DFT results

Crystal & Space group & System & Theory & Remark & Result \\
\hline
cubic Al3Ge & Pm-3m & - & vdW-DF2 & - & formation energy 0.17 eV per atom \\
monoclinic CuBr3 & C2/m & - & HSE06+D3(BJ) & doubtful: the cells may differ in a second way, such as a distortion that only some of them made, so their differences needn't come from the stated change; without LO-TO splitting & highest zone-center phonon 316 cm⁻¹ \\
K2MgZnSTe2 & Cm & - & r2SCAN & - & lowest optical phonon at the zone centre (negative if imaginary) 62.17 cm⁻¹; mean electronic relative permittivity 4.601; long-wavelength refractive index (mean over directions) 2.145 \\
LiCdSb & P63mc & - & EV93 & - & hole mass (harmonic mean over directions) 0.080 m_e \\
orthorhombic ordered Zr2As0.5P0.5 & Imma & - & r2SCAN & - & mean distance from P to its 9 nearest neighbours 2.827 Å \\
orthorhombic ordered Ga0.75Al0.25P0.25As0.75 & Pmm2 & under biaxial strain of +1.5% in the (001) plane & r²SCAN+D4 & - & calculated band gap 1.44 eV \\
Mg4RhPd2Au & R-3m & +1% uniaxial strain along [0001] & r2SCAN & - & density of states within about 0.2 eV of the Fermi level 0.401 states/eV per atom; energy relative to the unstrained cell 0.763 meV/atom; uniaxial stress, positive in tension 1.548 GPa \\
monoclinic ZrGe2S5Te & Cm & - & HSE06 & doubtful: it includes the strain energy of another functional's geometry & energy of mixing from Ge3S5Te and Zr3S5Te in the P31m structure 46.14 meV/atom \\
hexagonal Ti6BAs2 & P-62m & - & r2SCAN & - & density of states within about 0.2 eV of the Fermi level 0.371 states/eV per atom \\
orthorhombic Rh2Ni2Mg3In & Fmmm & under biaxial strain of +1.5% in the (100) plane & r2SCAN & without LO-TO splitting & highest zone-center phonon 329 cm⁻¹ \\
rhombohedral Cu2ZrCl6 & R-3 & - & r²SCAN+D3(BJ) & - & formation energy -1.44 eV per atom \\
rhombohedral SrPtH2 & R-3m & - & PBEsol & - & volume 16.0 Å³ per atom \\
Al6PAs5 & P-4m2 & at 2 GPa & PBEsol & - & calculated band gap 1.21 eV \\
rhombohedral HfNbC2 & R-3m & (11-20) in-plane biaxial strain of +3%, no out-of-plane cell relaxation & PBEsol & doubtful: the average over energy may be far from the value at the Fermi level itself, and can even change the other way & density of states within about 0.2 eV of the Fermi level 0.339 states/eV per atom \\
TlNaCdSnS4 & I-4 & - & SCAN & - & volume 26.5 Å³ per atom \\
cubic Ti2NbSn & Fm-3m & - & r2SCAN & - & electron-phonon coupling constant λ 0.418; electrons' mean free path at 300 K 3.870 nm \\